Crystal & Symmetry & System & Functional & Result \\
\hline
Sn2PtS3Se3 & P3m1 & at 2 GPa & r2SCAN+D3(BJ) & lowest optical phonon at the zone centre (negative if imaginary) 27.99 cm⁻¹ \\
CsCl-type FeV & - & biaxial ε$_{∥}$ = -2%, (001) plane & LDA & lowest optical phonon at the zone centre (negative if imaginary) 193.0 cm⁻¹ \\
LaTi$_{2}$PdRh & I4mm & - & MACE-MPA-0 (machine-learned potential) & lowest optical phonon at the zone centre (negative if imaginary) 80.93 cm⁻¹ \\
Cs3F2Br & P-3m1 & -3% biaxial strain in the (10-10) plane & r²SCAN & lowest optical phonon at the zone centre (negative if imaginary) 42.98 cm⁻¹; mean electronic relative permittivity 2.469; long-wavelength refractive index (mean over directions) 1.571 \\